formula; symmetry; system; method; remark; net magnetic moment μ [Bohr magnetons per atom]
CaFe₂SiP; -; (100) film, approximately 8 Å thick, with Ba on the outermost Ca sites; hybrid DFT (HSE06); -; 1.00
(101̄0) hexagonal Y₂Co₃Ge surface; #194; 13.4 Å thick film; HSE12s; -; 0.77
(100) monoclinic MnCo₄Ni₈ surface; #12; 3.9 Å thick film; DFT (PBEsol); -; 1.26
CsVS3; -; (100) film, about 10 Å thick (on the ordered crystal's own axes); DFT-LDA; -; 0.00
MnFe6Ge6; P6/mmm; (10-11) surface, 7.5 Å film; DFT (r2SCAN); -; 1.46
(100) tetragonal LaTiGe surface; #129; 6.2 Å thick film; DFT (r2SCAN); doubtful; 0.24
(110) monoclinic Cr₃Pd₇ surface; #12; 14.9 Å thick film; DFT (PBEsol); not the ground state; 0.96
tetragonal CrFe₃Ir₄; #139; -; DFT (PBEsol); doubtful; 0.59
(110) cubic V₂MoMn surface; #225; 6.2 Å thick film; PBEsol+SOC; -; 0.17
tetragonal NiRh₃Ag₂Cu₆; #107; -; hybrid DFT (HSE06); -; 0.28
(110) cubic Cs₂RbFeF₆ surface; #225; 6.5 Å thick film; HISS; -; 0.50
monoclinic Mg₄Ce₂PtNi; #6; -; mBEEF; -; 0.26